Calculated properties

gaseous MoCp(allyl)(CO)2, name: (allyl)dicarbonyl(cyclopentadienyl)molybdenum; ωB97M-V//ωB97X-D3(BJ); contribution of molybdenum 4d atomic orbitals to the molecular orbital holding the excess electron in the rearranged anion: 59 %; contribution of carbon 2p atomic orbitals to the molecular orbital holding the excess electron in the rearranged anion: 20 %; contribution of oxygen 2p atomic orbitals to the molecular orbital holding the excess electron in the rearranged anion: 16 %; r_rms of the excess-electron orbital (rearranged anion): 1.8 Å